First-principles data

compound, space group, case, functional, remark, result, experimental value
cubic BaPbHfNbO6, F-43m, -, PBEsol+DMFT, -, largest lasting moment of a d shell in the paramagnet 0.373 μB; largest instantaneous moment of a d shell 1.473 μB; mass enhancement of the quasiparticles 1.353, -
cubic RhSbS, P213, -, MACE-MPA-0 (machine-learned potential), -, energy of formation -0.6 eV/atom, -
In2Al4As3Sb3, P1, "S substituting for As (next to 3 Al and 1 In), 1 in 6", DFT (r2SCAN), -, lattice constant a 4.304 Å; lattice constant b 7.392 Å; lattice constant c 11.37 Å; mean distance from the doped site to its 4 nearest neighbours 2.593 Å; change in volume per atom 0.316 %, -
monoclinic ZrNbSn2S8, Pm, "bismuth on the tin site (Bi_Sn) (site 2 of 2), site fraction 1/8", rev-vdW-DF2, doubtful: it includes the strain energy of another functional's geometry, substitution energy 0.1 eV, -
Zr2GaC, R-3m, -, WC, doubtful: it includes the strain energy of another functional's geometry, energy of formation -0.8 eV/atom, -
hexagonal LuCuSi, P63/mmc, "(11-20) facet, 6.1 Å thick", r2SCAN+SOC, doubtful: it includes the strain energy of another functional's geometry, surface energy 1.9 J/m2, -
wurtzite MgS, P63mc, "(11-20) surface, 10.1 Å film", hybrid DFT (HSE06), -, computed band gap 4.5 eV, -
orthorhombic Mg2WO5, Cmcm, "fluorine on the oxygen site (F_O) (3-fold site), site fraction 1/30", hybrid DFT (HSE06), -, lattice constant a 3.802 Å; lattice constant b 10.08 Å; lattice constant c 10.02 Å; mean distance from the doped site to its 3 nearest neighbours 2.058 Å; change in volume per atom 0.186 %, -
hexagonal cesium lithium molybdate, P63, -, hybrid DFT (HSE06), -, volume 20 Å³/atom, -
tetragonal ordered Mg0.2Cd0.4Hg0.4S, I-4m2, "(100) facet, 8.3 Å thick", hybrid DFT (HSE06), -, surface energy 0.3 J/m2, -
Zr2NiSi2, C2/m, "(010) surface, 5.8 Å film", DFT-PBEsol, -, computed band gap 0.0 eV, -
L10 FeNi, -, "(110) facet, 5.2 Å thick", PBEsol+SOC, -, work function 4.8 eV, -
InYGa, P-62m, -, rVV10, -, density of states within about 0.4 eV of the Fermi level 0.569 states/eV per atom, -
rhombohedral MgIn8Bi6, R-3, "lead on the bismuth site (Pb_Bi), site fraction 1/12", DFT-PBEsol, -, density of states within about 0.4 eV of the Fermi level 0.412 states/eV per atom, -
monoclinic Li5AuO4, C2/m, "phosphorus on the oxygen site (P_O), site fraction 1/16", DFT (r2SCAN), -, substitution energy 5.3 eV, -
rhombohedral scandium(III) sulfide, R-3c, "(10-10) facet, 7.4 Å thick", hybrid DFT (HSE06), -, computed smallest direct gap 2.768 eV, bulk Sc2S3 (Fddd): band gap = 2.8 eV